Computed values

S$_3$ScZr (space group P-6c2, #188)
functional: DFT (r2SCAN)
incompressibility: 49 GPa